{"compound": "BaB2S", "space_group": "P4/nmm, tetragonal", "method": "hybrid DFT (HSE06)", "calculated band gap [eV]": 0.92}